{"compound": "HfS₂SnTe₂", "space_group": "No. 10", "method": "SOGGA", "remark": "doubtful: it includes the strain energy of another functional's geometry", "formation energy [eV per atom]": -0.6}
{"compound": "TiFe2Al", "space_group": "Fm-3m", "system": "(110) surface, 4.1 Å film", "method": "PBEsol", "remark": "doubtful", "electronic density of states near the Fermi level (within about 0.2 eV) [states/eV per atom]": 1.119, "spin polarization near the Fermi level [%]": -60.03, "largest local spin magnetic moment μ_spin [Bohr magnetons]": 1.506}
{"compound": "CoNi₂Pt (100)", "space_group": "No. 139", "system": "5.4 Å thick film", "method": "HSE06", "magnetization M [Bohr magnetons per atom]": 1.1}
{"compound": "Z-phase CrNTa (100)", "system": "12.0 Å thick film", "method": "PBEsol", "electronic density of states near the Fermi level (within about 0.2 eV) [states/eV per atom]": 0.529}
{"compound": "Nb₂O₆Y", "space_group": "No. 12", "method": "HSE06", "electronic density of states near the Fermi level (within about 0.2 eV) [states/eV per atom]": 0.275}
{"compound": "CrS₈Sb₃", "space_group": "No. 166", "system": "neutral missing S atom (VS) (next to 3 Sb), supercell size: 24 atoms, reference: pure elements", "method": "rVV10", "E_form [eV]": 0.8}
{"compound": "Fe2CoPtB2", "space_group": "Fmm2", "system": "neutral Co-on-Pt antisite, 36-atom cell", "method": "HSE06", "electronic density of states near the Fermi level (within about 0.4 eV) [states/eV per atom]": 0.300, "spin polarization near the Fermi level [%]": -32.59, "net spin magnetic moment per cell [Bohr magnetons]": 42.81, "largest local spin magnetic moment μ_spin [Bohr magnetons]": 2.938}
{"compound": "BaNiP₂Ti", "space_group": "No. 119", "system": "neutral Ni-on-Ti antisite (NiTi), 25-atom supercell", "method": "r²SCAN", "average outward movement of the atoms coordinating the defect site [Å]": -0.102, "displacement d_max of the most displaced host atom [Å]": 0.120}
{"compound": "Mo₃S₁₂Sr₂W", "space_group": "No. 5", "method": "PBEsol", "cell volume per atom [A^3/atom]": 23}
{"compound": "B₇CSc₄", "space_group": "No. 191", "system": "dopants far apart", "method": "optB88-vdW", "electronic density of states near the Fermi level (within about 0.4 eV) [states/eV per atom]": 0.286}
{"compound": "Na₂O₆TeZr (11-20)", "space_group": "No. 148", "system": "8.3 Å thick film", "method": "sX-LDA", "conduction band minimum below the vacuum level [eV]": 4.3}
{"compound": "BiGaO3", "space_group": "P21/c", "system": "(001) surface, 15.1 Å film", "method": "HSE06", "surface energy [J/m²]": 0.4}
{"compound": "ZrRuCoAl", "space_group": "Imm2", "method": "PBEsol", "electronic density of states near the Fermi level (within about 0.4 eV) [states/eV per atom]": 0.293, "Voigt–Reuss–Hill shear modulus [GPa]": 98.11, "E_Hill [GPa]": 252.2, "Poisson's ratio νH in the Hill approximation": 0.285, "longitudinal sound velocity vl (polycrystalline) [km s⁻¹]": 6.355, "aggregate shear-wave velocity VS [km s⁻¹]": 3.484}
{"compound": "B20 AlPt", "space_group": "No. 198", "system": "substitutional Ir impurity at the Al site (IrAl), 1/32 substitution", "method": "HSE06", "substitution energy [eV]": 3.7}
{"compound": "CuInPd₂", "space_group": "No. 123", "system": "neutral Cu-on-Pd antisite (CuPd), supercell size: 32 atoms, reference: pure elements", "method": "PBEsol", "E_form [eV]": 0.9}
{"compound": "CrPt2", "space_group": "Fmmm", "method": "r²SCAN", "electronic density of states near the Fermi level (within about 0.4 eV) [states/eV per atom]": 0.646, "largest local spin magnetic moment μ_spin [Bohr magnetons]": 2.913}
{"compound": "MnRu2As", "space_group": "Fm-3m", "system": "neutral Ru vacancy, 32-atom cell", "method": "r²SCAN", "electronic density of states near the Fermi level (within about 0.4 eV) [states/eV per atom]": 0.487, "spin polarization near the Fermi level [%]": 81.38, "net spin magnetic moment per cell [Bohr magnetons]": 30.25, "largest local spin magnetic moment μ_spin [Bohr magnetons]": 3.776}
{"compound": "ordered Mg₀.₁₂₅Zn₀.₈₇₅O", "space_group": "No. 12", "system": "neutral missing O atom (VO) (site 1 of 4), 48-atom supercell", "method": "HSE06", "average outward movement of the atoms coordinating the defect site [Å]": -0.052, "displacement d_max of the most displaced host atom [Å]": 0.207}
{"compound": "Mg14CuAl", "space_group": "P-6m2", "system": "neutral Mg vacancy (next to 2 Al and 10 Mg), 48-atom cell", "method": "r²SCAN", "electronic density of states near the Fermi level (within about 0.4 eV) [states/eV per atom]": 0.335}
{"compound": "Cd2SSe", "space_group": "R3m", "system": "neutral Se vacancy (site 1 of 4), 48-atom cell, from the pure elements", "method": "HSE06", "remark": "doubtful: it includes the strain energy of another functional's geometry", "E_form [eV]": 2.9}
{"compound": "BaCaHgBi2", "space_group": "Cmc21", "system": "(010) surface, 9.3 Å film", "method": "PBEsol", "average distance from each atom to its closest neighbor [Å]": 3.087, "extent of the slab's atomic coordinates along the surface normal [Å]": 6.979, "shortest interatomic distance d_min [Å]": 2.908}
{"compound": "Pd₄Sc₅Zn", "space_group": "No. 123", "system": "neutral Sc-on-Zn antisite (ScZn), supercell size: 40 atoms, reference: pure elements", "method": "PET-OMAD-S (machine-learned potential)", "E_form [eV]": 1.6}
{"compound": "MoPd₆Zn", "space_group": "No. 123", "system": "neutral missing Zn atom (VZn), supercell size: 32 atoms, reference: pure elements", "method": "PET-OMat-S (machine-learned potential)", "E_form [eV]": 2.3}
{"compound": "AsIn₆Sb₅", "space_group": "No. 99", "system": "neutral missing In atom (VIn) (next to 2 In and 4 Sb), 24-atom supercell", "method": "rMS-RPBEl", "electronic density of states near the Fermi level (within about 0.4 eV) [states/eV per atom]": 0.401}
{"compound": "Sr2Si2S5O", "space_group": "I4/mmm", "method": "HSE06", "calculated E_gap [eV]": 0.0}
{"compound": "IrO2", "space_group": "Pa-3", "method": "PBEsol", "electronic density of states near the Fermi level (within about 0.4 eV) [states/eV per atom]": 0.608}
{"compound": "MoPt₅ (010)", "space_group": "No. 65", "system": "11.8 Å thick film", "method": "TM", "remark": "doubtful: it includes the strain energy of another functional's geometry", "surface energy [J/m²]": 2.2}
{"compound": "VCuAl", "system": "(001) film, about 8 Å thick, with Ag for the outermost Cu", "method": "HISS", "WF [eV]": 4.6}
{"compound": "Ga₂Rh₃S₂", "space_group": "No. 166", "method": "rev-vdW-DF2", "cell volume per atom [A^3/atom]": 16}
{"compound": "CsLiMgS₂", "space_group": "No. 119", "method": "PET-OMAD-S (machine-learned potential)", "formation energy [eV per atom]": -1.4}
{"compound": "LuS₃Y (110)", "space_group": "No. 63", "system": "3.6 Å thick film", "method": "HSE06", "conduction band minimum below the vacuum level [eV]": 4.1}
{"compound": "Mg₂Pd₃Si", "space_group": "No. 166", "system": "substitutional Ge impurity at the Si site (GeSi), 1/4 substitution", "method": "PBEsol", "substitution energy [eV]": 0.4}